Computed values

AgZn2AlS4 in I-42m by DFT-r2SCAN → electronic permittivity 5.40, ionic permittivity 2.86, refractive index 2.32, birefringence 0.032, reflectance below the gap 0.159, electronic polarisability 23.1 Å³ per formula unit
Ca2CoWO6 in R3 by DFT-HSE06 → electronic permittivity 4.38, refractive index 2.09, birefringence 0.028, reflectance below the gap 0.125, electronic polarisability 15.0 Å³ per formula unit
NaYO2 in C2/c by DFT-r2SCAN → electronic permittivity 3.42, ionic permittivity 11.6, refractive index 1.85, birefringence 0.093, reflectance below the gap 0.089, electronic polarisability 5.80 Å³ per formula unit
MnInAlTe4 in I-4 by r2SCAN+rVV10 and PBEsol+U → electronic permittivity 8.44, ionic permittivity 2.52, refractive index 2.91, birefringence 0.033, reflectance below the gap 0.238, electronic polarisability 39.5 Å³ per formula unit
Zn2Sn3O8 in C2/m by DFT-HSE06 → electronic permittivity 3.72, refractive index 1.93, birefringence 0.163, reflectance below the gap 0.101, electronic polarisability 18.2 Å³ per formula unit
Mg3ZnO4 in Cmmm by DFT-r2SCAN → electronic permittivity 3.35, ionic permittivity 8.98, refractive index 1.83, birefringence 0.006, reflectance below the gap 0.086, electronic polarisability 7.89 Å³ per formula unit
CaZrN2 in R-3m by DFT-r2SCAN → electronic permittivity 8.59, ionic permittivity 69.2, refractive index 2.93, birefringence 0.311, reflectance below the gap 0.241, electronic polarisability 9.09 Å³ per formula unit
walstromite (BaCa2Si3O9) by DFT-r2SCAN → electronic permittivity 2.88, ionic permittivity 7.14, refractive index 1.70, birefringence 0.018, reflectance below the gap 0.067, electronic polarisability 18.3 Å³ per formula unit; vs expt.: refractive index = 1.681 (at 589 nm, middle principal value)
Ba5Ir2O9 in P321 by DFT-r2SCAN → electronic permittivity 5.28, ionic permittivity 13.1, refractive index 2.30, birefringence 0.384, reflectance below the gap 0.155, electronic polarisability 37.3 Å³ per formula unit
Eu2GeSe4 in P21 by DFT-HSE06 → electronic permittivity 6.23, refractive index 2.50, birefringence 0.018, reflectance below the gap 0.183, electronic polarisability 28.9 Å³ per formula unit
KCa12Si4O18(SO4)2F in R-3m by DFT-r2SCAN → electronic permittivity 2.83, ionic permittivity 6.11, refractive index 1.68, birefringence 0.018, reflectance below the gap 0.065, electronic polarisability 55.1 Å³ per formula unit
KNaGeO3 in Pna21 by DFT-r2SCAN → electronic permittivity 2.69, ionic permittivity 5.74, refractive index 1.64, birefringence 0.012, reflectance below the gap 0.059, electronic polarisability 7.52 Å³ per formula unit